Task: estimate the DFT-r2SCAN result for SnPb<sub>5</sub>S<sub>5</sub>Se (P3m1).
Answer: formation enthalpy -0.64 eV/atom

Q: What does DFT (LDA) give for VTiGe (I4/mmm) (remark: doubtful: it includes the strain energy of another functional's geometry)?
A: The formation enthalpy is -0.62 eV/atom.

Q: What does DFT-HSE06 give for ordered Si<sub>0.5</sub>Ge<sub>0.5</sub>O<sub>2</sub> (Cc)?
A: The computed smallest direct gap is 6.674 eV.

Task: estimate the DFT-HSE06 result for WSc<sub>2</sub>N<sub>4</sub> (Fddd).
Answer: computed smallest direct gap 1.733 eV

Task: estimate the HISS result for Nb<sub>2</sub>VN<sub>3</sub> (Cm).
Answer: computed electronic band gap 0.00 eV

Q: What does DFT-PBEsol give for GaNbO4 (P2/c) (remark: doubtful)?
A: The hole effective mass (harmonic mean over directions) is 2.086 mₑ.

Q: What does DFT-r2SCAN give for Cu<sub>2</sub>SiS<sub>2</sub>Se (Imm2)?
A: The atomic volume is 18.5 A^3/atom.

Task: estimate the BEEF-vdW result for SnFe3Ge2 (P6/mmm) (-0.5% uniaxial strain along [11-20]).
Answer: magnetization M 0.84 μ_B/atom